H-terminated Si(100)-(2×1) (one H per dimer atom), C atom (in C6H14O3V; bonded to H, O and 2 C; one of 2 alike) of the adsorbed product of the step Si-H* + VO(OiPr)3 → Si-VO(OiPr)2* + iPrOH, surface coverage 0.85 nm⁻² / HSE06 ΔSCF on r²SCAN+rVV10 geometries (remark: not checked against measurements; the product may have lower forms) / core-level C 1s binding-energy shift (relative to C bonded to H, O and 2 C in gaseous VO(OiPr)3): -0.77 eV
cubic Y2O3 [Ia-3], vacancy of Y next to interstitial H, charge -2, C1 symmetry / PBEsol at r²SCAN's lattice / bond length r(H–O) in the defect centre: 0.988 Å / H···O distance from the defect H atom to the nearest acceptor it points toward: 2.252 Å
rutile germanium oxide [P4_2/mnm], N_O, μ_tot(q = +2) = 1 μB, μ_tot(q = +1) = 0 μB, q = +2 in a metastable atomic configuration / DD-r²SCAN (remark: one charge is never the lowest (negative U)) / transition level ε(+/2+) measured from the VBM: 1.27 eV / transition level ε(+/2+) measured down from the CBM: 3.73 eV
rearranged OH-bearing amorphous Ta2O5 surface at an adsorbed HCl coverage of 6.3 nm⁻², 1.27 nm² supercell / r²SCAN+rVV10 (remark: a rebuilt layer, which a real surface needn't reach; one patch of a glass that a learned potential made; the starting surface has a lower form) / mean Bader charge on the unmodified surface, lifted O bonded to 1 added H: -1.25 e / ⟨q_Bader⟩ after modification, lifted surface O bonded to 1 added H: -1.18 e
surface-bound CH3NH2 on silicon-terminated Mo5Si3(110) / rev-vdW-DF2 / shortest adsorbate-to-substrate N–Mo bond distance: 2.33 Å / carbon–hydrogen bond length in the adsorbate: 1.10 Å / carbon–nitrogen bond length in the adsorbate: 1.48 Å / nitrogen–hydrogen bond length in the adsorbate: 1.03 Å
scission of surface-bound Al(C2H5)3 into surface-bound Al(C2H5)2 and C2H5 on the Al/Ru termination of RuAl(110) / optB88-vdW//rev-vdW-DF2 (remark: this method puts whole depositions too far uphill) / reaction energy E_rxn, non-interacting separate adsorbates: -0.17 eV
monoclinic HfO2 [P21/c], Si on Hf's site next to W on Hf's site, net spin 1 μB at charge +3 and 0 μB at charge +2 / DD-r²SCAN (remark: the same atoms are lower as another defect; such values missed their lab check) / classical (Franck-Condon) emission energy for radiative electron capture at charge +3: 4.41 eV
β-Si3N4 (0001) with surface densities of 6.0 nm⁻² for NH2 and 6.0 nm⁻² for NH, C atom (in a molecule with no bond to the surface; bonded to 3 C and Ru; one of 2 alike) of intact adsorbed Ru(EtCp)2, surface coverage 0.67 nm⁻² / r²SCAN+rVV10 / shortest C–C bond: 1.43 Å / longest C–C bond length: 1.49 Å / internuclear distance of the carbon-ruthenium bond: 2.18 Å / vertical position with respect to the top non-H surface atom prior to adsorption: 3.5 Å
Al2O3/GaN(0001) interface, O atom (bonded to 1 H at 0.97 Å and 2 Al at 1.81 to 2.01 Å; bonded to the added H; 2.9 Å into the amorphous Al2O3 from the interface at the Ga face (0001) of GaN) at interstitial H (charge +1; 2.6 Å into the amorphous Al2O3 from the interface at the Ga face (0001) of GaN) in a stack / PBEsol ΔSCF on HSE06 geometries (remark: atoms' shifts narrowly missed their lab check; one small model of the interface; the glass has partly ordered) / ΔEB(O 1s) referenced to the average line position inside the a-Al2O3 layer without the defect: 1.79 eV / initial-state contribution to the O 1s core-level shift relative to the mean line position inside defect-free amorphous Al2O3: 1.54 eV / O 1s CLS, screening part (ref. mean line inside defect-free a-Al2O3): 0.25 eV
the aqueous cleavage of the Si-O bond of SiF-O at a corner of the prism Si6O9, on the edge between its two triangles, whose other corners bear H (a cluster model of SiO2) by acid hydrolysis with H3O⁺, 3 further explicit waters, etchant at 1 mol/L, associative path / r²SCAN-D4/SMD//B3LYP-D4 (remark: this method missed its lab check; the change with temperature is unreliable; a structure keeps a stray imaginary mode; probably too high, as the hydronium must stay beside the bond) / decadic logarithm of the Eyring–Polanyi rate per bond in s⁻¹ at 80 °C with etchant at 1 mol dm⁻³: -3.9 / decadic logarithm of the Eyring–Polanyi rate per bond in s⁻¹ at 160 °C with etchant at 1 mol dm⁻³: -2.7
oxygen vacancy with incorporated fluorine near the interface between amorphous ZrO2 and the amorphous Al2O3 beneath it, a-Al2O3 side of interface 1, d = 1.9 Å / hybrid DFT (HSE06) (remark: one site in one model; includes a wider rearrangement of the stack; not checked against measurements) / binding energy of F relative to interstitial F at 5.5 Å into the amorphous Al2O3, positive for bound, EF at the a-ZrO2 CBM: -0.30 eV
the aqueous cleavage of the Si-O bond of Si(CH2CH2CF3)(OH)2-OSiH3 (a cluster model of a low-k film or a silane's monolayer) by water, 3 further explicit waters, in pure water, associative path / ωB97M-V/SMD//B3LYP-D4 (remark: this method missed its lab check; the change with temperature is unreliable) / largest free energy barrier at 80 °C measured from the reactants or any preceding minimum: 115.4 kJ mol⁻¹ / per-bond log10 TST rate (rate in s⁻¹) in water alone at T = 80 °C: -4.2 / largest free energy barrier at 160 °C measured from the reactants or any preceding minimum: 132.3 kJ mol⁻¹ / per-bond log10 TST rate (rate in s⁻¹) in water alone at T = 160 °C: -3.0